According to DFT (r2SCAN), an As vacancy with added F near the interface of Al2O3 on cation-terminated In0.5Ga0.5As(001) (d = 2.0 Å into In0.5Ga0.5As, measured from interface 1 (Al2O3 on the upper, cation-terminated (001) face of In0.5Ga0.5As)) (remark: one site in one model; shallow levels aren't counted) has a stable charge state for EF from EV to EC in In0.5Ga0.5As of 0.00 e.

At the hybrid DFT (HSE06) level, a P vacancy near the interface of pseudomorphic In0.5Ga0.5As on InP(001) (8.2 Å into the InP from interface 1, at a site bonded to 4 In) (remark: one site in one model; shallow levels aren't counted) shows a stable charge state for EF from EV to EC in In0.5Ga0.5As of 1 e.